Calculated properties

Within PET-MAD-S 1.6+D3(BJ) (machine-learned potential), the (010) surface of SrCa5S6 in C2/m (12.1 Å film) is found to have an E$_{surf}$ of 1.22 J m-2.
monoclinic AgLaSrTe$_{3}$ in P2$_{1}$/m, #11 was studied in PBEsol, where its G$_{H}$ equals 19.27 GPa, its isotropic Young's modulus in the Voigt–Reuss–Hill (VRH) scheme equals 49.38 GPa, its largest normal-mode wavenumber at the simulation cell's Brillouin-zone center equals 143.3 cm^-1, its ν (Hill average) equals 0.281, its v$_{L}$ (polycrystal) equals 3.209 km s⁻¹ and its S-wave velocity of the polycrystalline material equals 1.771 km s⁻¹.
Within vdW-DF-cx, monoclinic Ge$_{2}$PtZr$_{2}$ in C2/m, #12 (remark: doubtful: it includes the strain energy of another functional's geometry) is found to have a formation energy of -0.90 eV per atom.
Within r2SCAN, Mo3Zn2N in P4132 is found to have a cell volume per atom of 12.9 Å³ per atom.